crystal & case & theory & remark & result \\
\hline
Ca adatom on a free-standing 1T-HfSe$_2$ monolayer with a nearest-neighbour Se divacancy across the layer, one vacancy in the top and one in the bottom face & where it lands & r2SCAN+rVV10 & this method missed its lab check & distance from the sheet's mid-plane 2.72 Å \\
the reaction Al(CH3CH(CH2)CH3)(iPr-amd)* → Al(iPr-amd)* + CH3CH(CH2)CH3* on Al-terminated NiAl(100) & iPr-amd: N,N'-diisopropylacetamidinate & RPBE//rev-vdW-DF2 & - & intrinsic activation energy of the surface step, from the adsorbed reactant 1.50 eV \\
monoclinic hafnium(IV) oxide & Sn substitutional on Hf next to a Ta substitutional on Hf (Sn$_{Hf}$–Ta$_{Hf}$), net spin 0 μB at charge -1 and 1 μB at charge -2, in a metastable form at charge -1 & DFT (r2SCAN) & this method missed its lab check & (−/2−) charge transition level above the VBM 4.23 eV; (−/2−) charge transition level below the CBM 0.36 eV \\
fluorinated monoclinic HfO$_2$($\bar{1}$11) surface at a F coverage of 18.3 nm⁻² & reaction Hf* + CO(g) → Hf(CO)* at a top Hf atom (originally bonded to 6 F; already out on the surface, 6.3 Å from its lattice site), in a rebuilt form of the surface, 1.31 nm² cell & RPBE//r2SCAN+rVV10 & not checked against measurements; a state may be metastable; the surface has many rebuilt forms, and lower ones may exist; the surface is metastable, as it has a lower form & ΔE of ligand uptake 0.35 eV \\